Calculated properties

CuGaTeS (Cc) / HSE06 with spin-orbit coupling where it matters, at 300 K / density-of-states mass of the holes in HSE06: 0.46 mₑ